compound  space group  system  theory  mean distance from C to 2 O neighbours (for the defect's C) [Å]
hafnium oxide  #29  defect pair of Ti substituting for Hf and C substituting for O, charge +2, at a 3-fold site of O, C1 symmetry  RPBE at r2SCAN's lattice  1.479
alpha-alumina  -  defect pair of Cl substituting for O and C substituting for Al, charge 0, C1 symmetry  PBEsol at r2SCAN's lattice  1.403
baddeleyite (zirconia)  -  defect pair of Ge substituting for Zr and C substituting for O, charge +4, at a 3-fold site of O, C1 symmetry  PBEsol at r2SCAN's lattice  1.274
low quartz (silica)  -  defect pair of interstitial Cu and C substituting for Si, charge 0, C1 symmetry  PBEsol at r2SCAN's lattice  1.289